tetragonal As₂Hg (space group P4₃2₁2); DFT (r2SCAN); r2SCAN-BTE phonon thermal conductivity at room temperature, maximised over all directions: 1.39 W/mK